DFT results

| compound | space group | case | functional | result |
|---|---|---|---|---|
| AgBiSBr2 | Cmcm | - | r2SCAN+rVV10 | cell volume per atom 26 Å³ per atom |
| In2AlSb3 | Imm2 | - | r2SCAN+rVV10 | magnetic moment per atom 0.0 μ_B/atom |
| Cr3NbS8 | R-3m | (12-32) surface plane | r²SCAN | surface energy 0.4 J/m^2 |
| Sm3Mg2Al | P-3m1 | - | r²SCAN | shear modulus 27 GPa; elastic modulus 69 GPa |